wz-AlN:Zn,Zr with 8.33% Zn and 8.33% Zr as percentages of all cation sites ((0001) film, in-plane biaxial strain +3%, a single quasi-random Al40Zn4Zr4N48 configuration) was studied in r²SCAN+rVV10 (remark: not checked against measurements), where its κ⊥ (static, perpendicular to c, fixed strain) equals 9.44 and its static dielectric constant parallel to c at constant strain, ε∥^S equals 12.76.
Within DFT-PBEsol, Ga-substituted wurtzite Al0.83Sc0.17N (50% cation-site substitution) (cell and ions relaxed to zero stress, single Ga24Al16Sc8N48 SQS cell) is found to have a κ⊥ (static, perpendicular to c, fixed strain) of 10.08 and a static dielectric constant parallel to c at constant strain, ε∥^S of 11.88.
Y-substituted wurtzite Al0.67Sc0.33N (8.33% cation-site substitution) ((0001) film, in-plane biaxial strain +3%, a single quasi-random Al28Sc16Y4N48 configuration) was studied in DFT-r2SCAN (remark: not checked against measurements), where its κ⊥ (static, perpendicular to c, fixed strain) equals 10.63 and its static dielectric constant parallel to c at constant strain, ε∥^S equals 17.42.
wz-GaN:Sr,Ti with 12.5% Sr and 12.5% Ti as percentages of all cation sites (cell and ions relaxed to zero stress, single Ga36Sr6Ti6N48 SQS cell) was studied in DFT (LDA) (remark: not checked against measurements), where its κ⊥ (static, perpendicular to c, fixed strain) equals 12.33 and its static dielectric constant parallel to c at constant strain, ε∥^S equals 13.94.
Within DFT-PBEsol, w-AlN with 8.33% Y on the cation sublattice, ordered as complete columns parallel to c (fully relaxed Al44Y4N48 supercell) is found to have a κ⊥ (static, perpendicular to c, fixed strain) of 9.07 and a static dielectric constant parallel to c at constant strain, ε∥^S of 10.60.
wz-AlN:Ca,Ti with 16.7% Ca and 16.7% Ti as percentages of all cation sites ((0001) film, in-plane biaxial strain -2%, a single quasi-random Al32Ca8Ti8N48 configuration) was studied in DFT-r2SCAN (remark: not checked against measurements), where its κ⊥ (static, perpendicular to c, fixed strain) equals 9.94 and its static dielectric constant parallel to c at constant strain, ε∥^S equals 12.35.
Within DFT-HSE06, Y-substituted wurtzite Al0.67Sc0.33N (2.08% cation-site substitution) (cell and ions relaxed to zero stress, single Al31Sc16YN48 SQS cell) is found to have a κ⊥ (static, perpendicular to c, fixed strain) of 9.38 and a static dielectric constant parallel to c at constant strain, ε∥^S of 12.96.
wurtzite AlN with Zn on 16.7% of the cation sites and Si on 16.7% of the cation sites ((0001) film at +3% biaxial strain, one quasi-random Al32Zn8Si8N48 cell) was studied in r²SCAN+rVV10 (remark: not checked against measurements), where its κ⊥ (static, perpendicular to c, fixed strain) equals 9.37 and its static dielectric constant parallel to c at constant strain, ε∥^S equals 10.20.
Within r²SCAN+rVV10, B-substituted wurtzite AlN (8.33% cation-site substitution) ((0001) film, in-plane biaxial strain -3%, a single quasi-random Al44B4N48 configuration) (remark: not checked against measurements) is found to have a κ⊥ (static, perpendicular to c, fixed strain) of 7.62 and a static dielectric constant parallel to c at constant strain, ε∥^S of 9.33.
Sr-substituted wurtzite ZnO (16.7% cation-site substitution) (cell and ions relaxed to zero stress, single Zn40Sr8O48 SQS cell) was studied in DFT-PBEsol (remark: not checked against measurements), where its κ⊥ (static, perpendicular to c, fixed strain) equals 9.94 and its static dielectric constant parallel to c at constant strain, ε∥^S equals 11.22.
wz-AlN:Zn,Zr with 12.5% Zn and 12.5% Zr as percentages of all cation sites (cell and ions relaxed to zero stress, single Al36Zn6Zr6N48 SQS cell) was studied in r²SCAN+rVV10, where its κ⊥ (static, perpendicular to c, fixed strain) equals 9.45 and its static dielectric constant parallel to c at constant strain, ε∥^S equals 13.84.
wurtzite GaN with Zn on 16.7% of the cation sites and Zr on 16.7% of the cation sites ((0001) film at 0% biaxial strain, one quasi-random Ga32Zn8Zr8N48 cell) was studied in r²SCAN+rVV10 (remark: not checked against measurements), where its κ⊥ (static, perpendicular to c, fixed strain) equals 11.31 and its static dielectric constant parallel to c at constant strain, ε∥^S equals 14.94.